With PET-OMat-S (machine-learned potential), we obtain for Sc4Pt3In (R-3m, No. 166) a ΔH_f of -1.01 eV atom⁻¹.
With r2SCAN, we obtain for CsGaSe3 (Cc, No. 9) an orientationally averaged effective hole mass (harmonic average) of 1.517 m0.
With r2SCAN+rVV10, we obtain for PbGe3Se6 (Pm, No. 6) (+2.25% shear strain between [100] and [010]) (remark: doubtful) an energy relative to the unstrained structure of 1.015 meV atom⁻¹.
Calculations on demicheleite-(Br) (BiSBr) (Pnma) (+2.4% biaxial strain in the (010) plane) with GLLB-SC yield a CBM effective mass of 0.48 m0.
Calculations on Ge2SnS2Te (P-3m1, No. 164) with HSE06 yield a calculated direct band gap of 0.230 eV.
Calculations on Bi2SbS4 (Imma) with PBEsol yield a calculated band gap of 0.00 eV.
Calculations on Sc3Cu4 (I4/mmm, No. 139) (+1.6% biaxial strain in the (001) plane) with r2SCAN+rVV10 yield a total magnetic moment per atom of 0.15 μ_B/atom.
With WC, we obtain for Sr2Pt4AgSb3 (P-4m2) (-1.5% uniaxial strain along [001]) (remark: doubtful) a density of states within about 0.2 eV of the Fermi energy of 0.373 states/eV per atom.
With HSE06+D3(BJ), we obtain for HgVS2 (Pmc2_1, No. 26) (spins alternating (100) planes) a density of states within about 0.4 eV of the Fermi energy of 0.171 states/eV per atom and a largest on-site spin moment of 1.355 Bohr magnetons.
Calculations on Ca3MgFe2O9 (P-3m1, No. 164) with r2SCAN yield a total magnetic moment per atom of 0.00 μ_B/atom.
With BLYP+D3, we obtain for C10H12O8 (P-1, No. 2) (at 6 GPa) an orientationally averaged effective hole mass (harmonic average) of 3.349 m0.
With SevenNet-l3i5 (machine-learned potential), we obtain for L21 TaCo2Al an atomic volume of 13.2 Å³ per atom.
Calculations on Sn7Si2C3 (P3m1) (at 4 GPa) with r2SCAN yield an atomic volume of 20.0 Å³ per atom.
Calculations on SnSi2O6 (C222, No. 21) (P2 order with 67% unlike pairs) with SCAN (remark: doubtful: it includes the strain energy of another functional's geometry) yield a ΔH_f of -2.50 eV atom⁻¹.
With PBEsol, we obtain for neptunium tetrabromide (NpBr4) (I4_1/amd, No. 141) (+0.75% biaxial strain in the (100) plane) a largest on-site spin moment of 3.085 Bohr magnetons, an energy relative to the unstrained structure of 0.747 meV atom⁻¹ and an average of the two in-plane principal stresses (tension taken as positive) of 0.536 GPa.
Calculations on Cd2HgS2Te (Imm2, No. 44) with PBEsol yield a Voigt–Reuss–Hill shear modulus of 15.64 GPa, a Young's modulus (Voigt–Reuss–Hill average) of 42.72 GPa, a VRH Poisson's ratio of 0.366, an aggregate compressional wave velocity V_P of 3.471 km s⁻¹, a transverse elastic wave velocity in the polycrystal of 1.597 km s⁻¹ and a Debye characteristic temperature from elastic data of 176.7 K.